transition-state theory on optB88-vdW//r2SCAN+rVV10 gives bis(ethylcyclopentadienyl)ruthenium adsorbed on a full inhibitor layer of 3-hexyne (bound by hexyne + H* → C6H11*; 3.1 per nm²) on O-covered TiN(111) (1 ML O in the sites the next N layer would occupy), 1/3 of the O carrying H (1.62 nm² supercell) (remark: not checked against measurements; with estimated vibrations) a decadic logarithm of the molecular desorption rate constant in s⁻¹ at 150 °C of 9.8, a decadic logarithm of the molecular desorption rate constant in s⁻¹ at 250 °C of 11.4 and a decadic logarithm of the molecular desorption rate constant in s⁻¹ at 350 °C of 12.5.

transition-state theory on r2SCAN+rVV10 gives HfCl4 adsorbed on a full inhibitor layer of benzoic acid (bound by PhCOOH + OH* → C7H5O2* + H2O; 5.0 per nm²) on a-HfO2 with an OH site density of 6.7 sites/nm² (1.19 nm² supercell) (remark: not checked against measurements; one patch of a glass that a learned potential made; with estimated vibrations) a decadic logarithm of the molecular desorption rate constant in s⁻¹ at 150 °C of 12.6.

transition-state theory on optB88-vdW//r2SCAN+rVV10 gives tris(tert-butoxy)(hydroxy)silane adsorbed on a full inhibitor layer of butanethiol (bound by BuSH → C4H9S* + ½ H2; 6.1 per nm²) on bare Cu(111) surface (1.48 nm² supercell) (remark: not checked against measurements; with estimated vibrations) a decadic logarithm of the molecular desorption rate constant in s⁻¹ at 150 °C of 11.2 and a decadic logarithm of the molecular desorption rate constant in s⁻¹ at 250 °C of 12.8.

transition-state theory on optB88-vdW//r2SCAN+rVV10 predicts that tetrakis(dimethylamido)molybdenum adsorbed on a full inhibitor layer of butanethiol (bound by BuSH → C4H9S* + ½ H2; 6.1 per nm²) on bare W(110) surface (1.48 nm² supercell) (remark: not checked against measurements; with estimated vibrations) has a decadic logarithm of the molecular desorption rate constant in s⁻¹ at 150 °C of 12.6.